Computed values

crystal, case, theory, remark, result
oxygen interstitial (O_i) in a-InGaZnO4 quenched at a rate of 270 K/ps, "at a site where it rests at charge 0 as a peroxide ion, with O bonded to In at 2.18 Å, In at 2.21 Å, and O bonded to In at 2.11 Å", r²SCAN, "a learned potential made the glass; not checked against measurements, and a related check on crystals missed; the RPA puts such levels lower in energy; one site in one model", (0/-2) thermodynamic transition level below the conduction band edge 0.76 eV
N on O's site in amorphous In-Ga-Zn oxide (In:Ga:Zn = 5:1:3), "at an O site originally bonded to In at 2.07 Å, Zn at 2.15 Å, In at 2.23 Å, In at 2.34 Å", HISS, "a learned potential made the glass; not checked against measurements, and a related check on crystals missed; a single hole may be bound too weakly; one site in one model; may include the glass's own relaxation", effective U of the defect 0.93 eV